First-principles data

DFT (r2SCAN) run on indium orthoarsenate (InAsO4) (Pnma, #62) finished: mean vibrational wavenumber of the In sublattice = 162 1/cm, mean vibrational wavenumber of the As sublattice = 333 1/cm, mean vibrational wavenumber of the O sublattice = 469 1/cm
DFT (r2SCAN) run on sodium zinc orthosilicate (Na2ZnSiO4) (Pc, #7) finished: mean vibrational wavenumber of the Na sublattice = 208 1/cm, mean vibrational wavenumber of the Zn sublattice = 191 1/cm, mean vibrational wavenumber of the Si sublattice = 582 1/cm, mean vibrational wavenumber of the O sublattice = 475 1/cm
r2SCAN+rVV10 run on GaInZnTe2Se2 (C2, #5) finished: mean vibrational wavenumber of the Zn sublattice = 139 1/cm, mean vibrational wavenumber of the In sublattice = 121 1/cm, mean vibrational wavenumber of the Ga sublattice = 170 1/cm, mean vibrational wavenumber of the Te sublattice = 111 1/cm, mean vibrational wavenumber of the Se sublattice = 145 1/cm
r2SCAN+rVV10 run on In5CuTe8 (P-42m, #111) finished: mean vibrational wavenumber of the Cu sublattice = 116 1/cm, mean vibrational wavenumber of the In sublattice = 114 1/cm, mean vibrational wavenumber of the Te sublattice = 102 1/cm
DFT (r2SCAN) run on AlNiS2 (I212121, #24) finished: mean vibrational wavenumber of the Ni sublattice = 143 1/cm, mean vibrational wavenumber of the Al sublattice = 320 1/cm, mean vibrational wavenumber of the S sublattice = 287 1/cm
DFT (r2SCAN) run on gadolinium ruthenate (Gd2Ru2O7) (Fd-3m, #227) finished: mean vibrational wavenumber of the Gd sublattice = 125 1/cm, mean vibrational wavenumber of the Ru sublattice = 242 1/cm, mean vibrational wavenumber of the O sublattice = 430 1/cm
r2SCAN+rVV10 run on tetragonal AgI (P4/nmm) finished: mean vibrational wavenumber of the Ag sublattice = 63 1/cm, mean vibrational wavenumber of the I sublattice = 82 1/cm
DFT (r2SCAN) run on IrCrZnO6 (P42nm, #102) finished: mean vibrational wavenumber of the Zn sublattice = 184 1/cm, mean vibrational wavenumber of the Cr sublattice = 282 1/cm, mean vibrational wavenumber of the Ir sublattice = 205 1/cm, mean vibrational wavenumber of the O sublattice = 452 1/cm
r2SCAN+rVV10 run on SnKAsS5 (Pbam, #55) finished: mean vibrational wavenumber of the K sublattice = 95 1/cm, mean vibrational wavenumber of the Sn sublattice = 133 1/cm, mean vibrational wavenumber of the As sublattice = 175 1/cm, mean vibrational wavenumber of the S sublattice = 236 1/cm
DFT (r2SCAN) run on Y6Ca2BaO12 (P-6, #174) finished: mean vibrational wavenumber of the Ba sublattice = 95 1/cm, mean vibrational wavenumber of the Ca sublattice = 198 1/cm, mean vibrational wavenumber of the Y sublattice = 196 1/cm, mean vibrational wavenumber of the O sublattice = 370 1/cm
r2SCAN+U run on CoRb2O3 (Cmce, #64) finished: mean vibrational wavenumber of the Rb sublattice = 85 1/cm, mean vibrational wavenumber of the Co sublattice = 293 1/cm, mean vibrational wavenumber of the O sublattice = 358 1/cm
DFT (r2SCAN) run on Mn2CrGeS6 (R3) finished: mean vibrational wavenumber of the Mn sublattice = 186 1/cm, mean vibrational wavenumber of the Cr sublattice = 215 1/cm, mean vibrational wavenumber of the Ge sublattice = 130 1/cm, mean vibrational wavenumber of the S sublattice = 230 1/cm
DFT (r2SCAN) run on monoclinic holmium sesquioxide finished: mean vibrational wavenumber of the Ho sublattice = 143 1/cm, mean vibrational wavenumber of the O sublattice = 411 1/cm
r2SCAN+rVV10 run on As2OS2 (P1, #1) finished: mean vibrational wavenumber of the As sublattice = 181 1/cm, mean vibrational wavenumber of the O sublattice = 437 1/cm, mean vibrational wavenumber of the S sublattice = 224 1/cm
DFT (r2SCAN) run on orthorhombic dimanganese boride finished: centroid of the phonon DOS = 348 1/cm, first-moment Debye temperature = 668 K, max. phononic bandgap width = 67 1/cm, zero-point energy = 64.8 meV per atom, specific isochoric heat capacity cv at T = 298 K = 0.485 J g⁻¹ K⁻¹; vs measured: Mn2B (phase not stated): Debye temperature = 320 K (calorimetric, low-temperature specific heat)
DFT (r2SCAN) run on Ni9Mg2Y (R-3m, #166) finished: mean vibrational wavenumber of the Y sublattice = 142 1/cm, mean vibrational wavenumber of the Mg sublattice = 233 1/cm, mean vibrational wavenumber of the Ni sublattice = 195 1/cm